DFT results

With DFT (r2SCAN), we obtain for trigonal AlBPSb (space group P3m1) (6 GPa) an electron effective mass m* of 0.27 m0.